Computed values

PBE gives a (110)-oriented CrWNb$_2$N$_2$ surface (P4mm, tetragonal) (t$_{film}$ = 8.7 Å) (remark: doubtful) a work function Φ of 3.82 eV.
PBE predicts that the (10-10) surface of ScNbC2 (R-3m) (5.5 Å film) has a work function Φ of 3.84 eV.
PBE predicts that a (101)-oriented NiRu surface (P4/mmm, tetragonal) (t$_{film}$ = 4.2 Å) has a work function Φ of 5.15 eV.
PBEsol gives a (100)-oriented film of AlAu (approximately 13 Å thick) a work function Φ of 4.42 eV.
r²SCAN predicts that a (010)-oriented orthorhombic copper germanium selenide surface (t$_{film}$ = 17.8 Å) has a work function Φ of 4.95 eV.
PBEsol gives a (010)-oriented NiPdSi$_2$ surface (Pmn2$_1$, orthorhombic) (t$_{film}$ = 5.4 Å) a work function Φ of 4.96 eV.
r²SCAN predicts that a (110)-oriented In$_2$Au surface (Fm$\bar{3}$m, cubic) (t$_{film}$ = 6.9 Å) has a work function Φ of 4.19 eV.
PBE predicts that a (100)-oriented MoNbAs$_2$ surface (Imm2, orthorhombic) (t$_{film}$ = 8.3 Å) has a work function Φ of 4.32 eV.